Calculated properties

Within r2SCAN with half a core hole, an O atom (neighbours Zn at 1.86 Å (which has 3 O), In at 2.19 Å (5 O), In at 2.28 Å (5 O), In at 2.47 Å (6 O); 3.86 Å from the defect) at an O vacancy (charge 0; the missing O was bonded to 3 In and 1 Ga; nearest metals In at 1.5 Å, In at 1.9 Å, Ga at 2.4 Å, In at 2.8 Å and Zn at 3.2 Å) in a-InGaZnO (In:Ga:Zn = 2:1:1) (1 eV broadening, energy scale calibrated to ZnO's measured peak) (remark: not checked against measurements; a learned potential made the glass; includes a lasting rearrangement of the glass) is found to have a peak cross-section of the O K-edge absorption (1st of 2 peaks) of 1.41 Mb and a peak cross-section of the O K-edge absorption (2nd of 2 peaks) of 0.92 Mb. Within LAK with a full core hole on r2SCAN geometries, an O atom (of a hydroxyl; neighbours In at 2.14 Å (which has 5 O), In at 2.25 Å (6 O); H at 0.989 Å; 0.99 Å from the defect) at interstitial H (charge +1; as a hydroxyl; nearest metals In at 2.7 Å, In at 2.7 Å, In at 2.8 Å, In at 3.1 Å and In at 3.3 Å) in a-In2O3 (1 eV broadening, energy scale calibrated to ZnO's measured peak) (remark: not checked against measurements; a learned potential made the glass; includes a lasting rearrangement of the glass) is found to have a peak cross-section of the O K-edge absorption (1st of 2 peaks) of 0.77 Mb and a peak cross-section of the O K-edge absorption (2nd of 2 peaks) of 1.47 Mb.